Calculated properties

When Fe_Cu (site 1 of 3) in Ca3Cu4 (R-3, #148) (1 out of 16) is calculated with WC, the density of states within about 0.4 eV of the Fermi energy is 0.530 states/eV per atom, the electron spin polarization in an energy window around EF is -19.38 %, the total magnetic moment per cell is 1.573 Bohr magnetons and the largest single-site spin moment (m_max) is 2.259 Bohr magnetons.